Simulation summary

Within PET-OMat-S (machine-learned potential), NaCl-type MgSe is found to have a heat of formation of -1.2 eV atom⁻¹. Experimentally, MgSe (Fm-3m) has a formation enthalpy of -272 kJ/mol (NaCl type (B1), 298 K).
Within DFT-PBEsol, CsRbMg2Sb2 (No. 99) is found to have a heat of formation of -0.6 eV atom⁻¹.
Within DFT-PBEsol, TaTiNbMo3 (No. 10) (1:1 superlattice) is found to have a heat of formation of -0.1 eV atom⁻¹.
BiNbO4 (No. 36) was studied in DFT-HSE06, where its heat of formation equals -2.2 eV atom⁻¹.